Simulation summary

Within LAK on r2SCAN geometries, a Ga atom (bonded to 5 O at 1.84 to 2.17 Å) in non-crystalline In-Ga oxide of metal composition In:Ga = 1:5 (defect-free, quenched sample 1) (remark: such values missed their lab check; a learned potential made the glass; the sign means little, as η is near 1) is found to have a ⁷¹Ga QCC (C_Q) of -24.9 MHz.
the isolated neutral Lu–Bi diatomic system (lowest electronic state found, relative to the separate atoms) was studied in scalar-relativistic LDA (remark: not checked against measurements), where its interaction energy at a separation of 1 Å equals 335.6 eV and its interaction energy at a separation of 1.1 Å equals 215.9 eV.
the gas-phase reaction Fe(iPr-fmd)3 → Fe(iPr-fmd)2 + iPr-fmd (iPr-fmd: N,N'-diisopropylformamidinato) was studied in a collision-limit estimate on PBE0-D3(BJ) (remark: not checked against measurements; a ground state's spin is unsure), where its common logarithm of an upper bound on the high-pressure-limit rate constant in s⁻¹ at 200 °C equals 2.8, its common logarithm of an upper bound on the high-pressure-limit rate constant in s⁻¹ at 300 °C equals 6.2 and its common logarithm of an upper bound on the high-pressure-limit rate constant in s⁻¹ at 400 °C equals 8.6.
One Ar atom in amorphous SiOₓ with x = 1.75 (modelled as Si40O70) (at one cell's lowest site, centred 3.2 Å from the nearest atom of the undisturbed glass, closest contact Ar to O 3.25 Å, at rest) was studied in r2SCAN+rVV10 (remark: the glass is a bond-switching model), where its largest harmonic wavenumber of the guest species with the host immobilized equals 80 1/cm, its harmonic vibrational frequency of the guest's 2nd highest mode with the glass atoms frozen equals 50 1/cm and its guest harm. vib. freq. (3rd highest, glass fixed) equals 20 1/cm.
Within transition-state theory on optB88-vdW//r2SCAN+rVV10, the reaction Hf(NMe2)4 → Hf(NMe2)3* + NMe2* (Hf(NMe2)4 = tetrakis(dimethylamido)hafnium) on a-InGaZnO4 with a surface OH coverage of 6.9 per nm² (1.16 nm² cell, gas at 10 Pa) (remark: r2SCAN+rVV10 missed its lab check on sticking probabilities; a lower, reacted state exists; crowded by its periodic images; one patch of a glass that a learned potential made; the saddle may be that of another motion; the slab has a lower form; with estimated vibrations) is found to have a log10 of the surface reaction rate constant relative to the adsorbed state, k in s⁻¹, T = 250 °C of 3.8.
Within r2SCAN+rVV10, adsorbed CH4 on an isolated S-deficient MoS2 monolayer, one out of every 16 upper-face S atoms being absent (coverage 0.72 per nm², intact) is found to have a slab deformation energy of 0.00 eV, an adsorbate contribution to the deformation energy of 0.00 eV, an interaction energy between the deformed adsorbate and the deformed surface of -0.17 eV, a nonlocal correlation contribution to the adsorption energy (dispersion) of -0.12 eV, a zero-point energy change upon adsorption (ΔZPE) of 0.01 eV and a maximum adsorbate vibrational wavenumber (harmonic approximation) of 3144 1/cm.
The reaction O-H* + MoO2Cl2 → O-MoOCl2(OH)* on hydroxylated (-111) surface of monoclinic ZrO2, with 4.5 bridging OH groups per nm² (1.33 nm² cell, gas at 10 Pa) was studied in transition-state theory on optB88-vdW//r2SCAN+rVV10 (remark: r2SCAN+rVV10 missed its lab check on sticking probabilities; includes a rearrangement of the surface; the product can fall back, so it assumes a further step that takes 1 s; with estimated vibrations), where its log10 of the net rate per site in s⁻¹ at 150 °C, ignoring competing reactions equals -1.4, its log10 of the net rate per site in s⁻¹ at 250 °C, ignoring competing reactions equals -1.1, its log10 of the net rate per site in s⁻¹ at 350 °C, ignoring competing reactions equals -1.1 and its log10 of the net rate per site in s⁻¹ at 450 °C, ignoring competing reactions equals -1.0.
an extra Mo atom in amorphous Ta2O5 (charge +5, Fermi level at mid-gap, mean over cells' lowest sites) was studied in HSE06 on r2SCAN geometries (remark: not checked against measurements; a learned potential made the glass), where its formation energy with μ_Mo set to the energy of an isolated Mo atom equals -8.07 eV.
S on Ge's site next to interstitial O in diamond-cubic Ge [Fd-3m] (at the measured lattice, charge 0, atom: Ge with 1 O at 1.77 Å, 1 S at 2.34 Å and 2 Ge at 2.42 to 2.46 Å, 1.8 Å from the defect) was studied in PBEsol ΔSCF on r2SCAN geometries (remark: such values missed their lab check; one k-point can split like atoms by about 0.3 eV; less sure, as charge may have moved towards the hole; it made Ge-O's shifts about four times too small), where its ΔBE(Ge 2p) vs. defect-free bulk equals 0.74 eV.
Mo on Ga's site in β-Ga2O3 [C2/m] (in its lowest form at each charge) was studied in r2SCAN (remark: not checked against measurements), where its lowest principal value of the elastic dipole tensor for q = +3, EF = E_VBM (positive = expansive) equals 4.9 eV, its second-largest principal value of the elastic dipole tensor Pij at q = +3 with the Fermi level at the valence band edge (positive sign for expansion) equals 10.0 eV and its largest principal value of the elastic dipole tensor in charge state +3 with the Fermi level at the VBM (positive for lattice expansion) equals 11.9 eV.
Within HSE06-D3//r2SCAN+rVV10, RuCpEt(CO)2 adsorbed on hydroxylated monoclinic HfO2(-111), with 2.3 terminal OH and 2.3 bridging OH per nm² (coverage 0.76 per nm², intact) (remark: not checked against measurements) is found to have a binding energy to the surface (negative if bound) of -1.30 eV.
Al0.67Sc0.33N (wurtzite), B content 8.33% of cation sites ((0001) film at +2% biaxial strain, one quasi-random Al28Sc16B4N48 cell) was studied in r2SCAN+rVV10 (remark: not checked against measurements), where its piezoelectrically stiffened longitudinal sound velocity along the c axis equals 8.13 km/s.
Within HSE06 on r2SCAN geometries, an H atom (neighbours Zn at 1.89 Å (which has 5 O), Zn at 2.18 Å (4 O); nearest O at 2.19 and 2.48 Å) with the most spin in its sphere at interstitial H (charge 0; as H on metal; nearest metals Zn at 1.9 Å, Zn at 2.2 Å, Zn at 2.7 Å, Zn at 2.7 Å and Zn at 2.9 Å) in non-crystalline In-Zn oxide of metal composition In:Zn = 1:3 (remark: a learned potential made the glass; this form is never the stable one in HSE06) is found to have an isotropic ¹H HFCC of 1116 MHz, a ¹H hyperfine coupling tensor principal component (smallest in magnitude) of 1111 MHz, a principal hyperfine parameter Aii of ¹H (second largest in magnitude) of 1117 MHz and a ¹H A-tensor principal value (largest by absolute value) of 1120 MHz.
Within r2SCAN+rVV10, polar o-Hf0.5Zr0.5O2 with 6.25% of the cations replaced by Mn and 3.12% of the O sites left vacant as compensation (stress-free, one quasi-random Hf15Zr15Mn2O62 cell, uniform polarization reversal through the tetragonal structure) (remark: not checked against measurements) is found to have a polarization reversal barrier of 43.6 meV per formula unit, an energy of the switched state relative to the initial state, with the dopant sites unchanged of 23.7 meV per formula unit and a half of the polarisation reversal 2P_s along the c-axis of 45.9 μC cm⁻².
Within one-shot HSE06 on r2SCAN+rVV10 orbitals and geometries, a substrate-free Hf0.5Zr0.5O2 film with a thickness of 4 cation layers, cut parallel to the (111) plane of the polar Pca21 crystal (polar axis c, Hf and Zr in alternate planes, with 1 × (OH⁻ added on the positive face and H⁺ added on the negative face) per 45 Å² cell) (remark: this method missed its lab check; sensitive to the arrangement of H; the k-mesh can miss a band edge) is found to have an E_vac − E_VBM(bulk) at the positive polar surface of 7.72 eV and an ionisation energy from the bulk band edge (polarisation's negative face) of 7.25 eV.
gaseous YMe3 (name: trimethylyttrium) was studied in ωB97M-V//ωB97X-D3(BJ), where its Y 5s AO contribution to the excess-electron MO (optimized anion) equals 38 %, its Y 4d AO contribution to the excess-electron MO (optimized anion) equals 21 %, its C 2p AO contribution to the excess-electron MO (optimized anion) equals 5 %, its share of the attached electron's orbital in the relaxed anion not accounted for by the isolated atoms' occupied shells equals 33 % and its rms radius of the added electron's orbital at the anion equilibrium geometry equals 2.8 angstrom.
A Ga atom (bonded to 4 O; 3.21 Å from the defect) at an O vacancy holding one H (charge +1; as H on metal; the missing O was bonded to 1 Ga and 3 Zn; nearest metals Zn at 1.7 Å, Zn at 1.8 Å, Zn at 2.6 Å, Ga at 3.2 Å and Ga at 3.2 Å) in amorphous Ga-Zn oxide (Ga:Zn = 1:1) was studied in LAK on r2SCAN geometries (remark: such values missed their lab check; a learned potential made the glass; includes a lasting rearrangement of the glass), where its ⁷¹Ga QCC (C_Q) equals 19.3 MHz.
Within HSE06-D3(BJ)//r2SCAN+rVV10 with a CCSD(T) cluster correction, the etch step (*O)3Si(OCH3) + HF(g) → (*O)3SiF + CH3OH(g) (HF replacing OCH3) on hydroxylated α-cristobalite SiO2(101) (4.9 OH/nm², single silanols) (1.63 nm² cell) (remark: not checked against measurements) is found to have an adsorption energy E_ads before reaction (negative = exothermic) of -0.66 eV, an E_rxn (non-interacting products minus non-interacting reactants) of -0.25 eV, a reaction energy from separated reactants to adsorbed products of -0.86 eV and an E_des of the gaseous product of 0.61 eV.
Within ωB97M(2)//PBE0-D3(BJ), the gas-phase reaction Sb(NEt2)3 → SbH(NEt2)2 + EtN=CHMe (remark: not checked against measurements) is found to have a one-step enthalpic barrier at 298 K of 253.7 kJ mol⁻¹.
An F atom (bonded to Si of the surface) of adsorbed atomic F on clean (010)-oriented NiSi surface (Pnma convention, b shorter than a and c) (coverage 0.89 per nm²) was studied in r2SCAN ΔSCF on r2SCAN+rVV10 geometries (remark: its lab check passed, but had no case like this; the thin slab distorts; the surface is metastable, as it has a lower form), where its fluorine 1s electron binding energy below the Fermi level after calibration against a single experimental peak equals 685.08 eV.
Within CCSD(T)//ωB97X-D3(BJ), the gas-phase ion-pair formation e⁻ + Al(OiPr)2 → Al(OiPr)⁺ + OiPr⁻ + e⁻ (remark: not checked against measurements) is found to have an Eth (thermochemical, 0 K) of 9.59 eV.
Within transition-state theory on optB88-vdW//r2SCAN+rVV10, the reaction HfCl4 → HfCl3* + Cl* at a full inhibitor layer of 1-octanethiol (bound by OctSH → C8H17S* + ½ H2; 6.1 per nm²) on pristine Cu(111) (1.48 nm² cell, gas at 10 Pa) (remark: not checked against measurements; from a constrained structure, not a true saddle; the inhibitors move aside, over an unknown barrier; with estimated vibrations) is found to have an Arrhenius activation energy at 250 °C, relative to the adsorbed state of 3.73 eV, a log10 of the surface reaction rate constant relative to the adsorbed state, k in s⁻¹, T = 250 °C of -23.2 and a log10 γ (γ = reaction probability per collision) at 250 °C of -36.4.
the reaction CH3NH2* → CH3NH* + H* on Mo(110) was studied in optB88-vdW//rev-vdW-DF2 (remark: not checked against measurements), where its reaction energy at infinite separation of the adsorbed species equals -0.79 eV.
the gas-phase dissociative electron attachment e⁻ + Zn(CH2Ph)Cl → ZnCl⁻ + CH2Ph was studied in r2SCAN-D4//ωB97X-D3(BJ) (remark: not checked against measurements), where its Eth (thermochemical, 0 K) equals 0.36 eV.